Compound & Case & Functional & Remark & Result \\
\hline
sulfur segregated at the Ru(0001)∥Ta-terminated WC-type TaN(0001) coincidence interface & one solute atom per 1.01 nm², matched at 16:13 surface cells, rotated by 13.9°, TaN strained by 2.2% and 2.2% & RPBE & the same calculation in r2SCAN missed its lab check; an idealized interface, with no sites tried inside the TaN; the conductor would break within itself first & Δ(2γ_int) per solute atom in the Rice-Wang model, solute on the TaN fracture surface (negative = embrittling) -4.24 eV \\
Mg replacing Si at the coincidence-lattice interface between Si-terminated CoSi$_{2}$(111) and N-terminated TaN(0001) in the WC structure & one solute atom per 0.86 nm², matched at 7:12 surface cells, rotated by 10.9°, TaN strained by -2.2% and -2.2% & DFT (PBEsol) & the same calculation in r2SCAN missed its lab check; an idealized interface, with no sites tried inside the TaN; a lower structure may exist; the clean interface may be only metastable; the conductor would break within itself first; the fracture surfaces are metastable & Δ(2γ_int) per solute atom in the Rice-Wang model, solute on the TaN fracture surface (negative = embrittling) -1.17 eV \\
nickel segregated at the Mo(110)∥Ru(0001) coincidence interface & one solute atom per 1.05 nm², matched at 15:16 surface cells, rotated by 24.7°, Ru strained by 3% and 0.9% & DFT (PBEsol) & the same calculation in r2SCAN missed its lab check; an idealized interface, with no sites tried inside the Ru & Rice-Wang change in work of separation per solute atom, solute on the Mo fracture surface (negative if embrittling) 0.02 eV \\
Fe at the coincidence interface of Mo(001) with TiN(001) & one solute atom per 0.79 nm², matched at 8:9 surface cells, rotated by 45°, TiN strained by -0.7% and -0.7% & DFT (r2SCAN) & this method missed its lab check; an idealized interface, with no sites tried inside the TiN & Δ(2γ_int) per solute atom in the Rice-Wang model, solute on the TiN fracture surface (negative = embrittling) 3.32 eV; shift in the work of separation per unit interface area due to segregation, for cleavage leaving the solute on TiN 0.67 J/m2 \\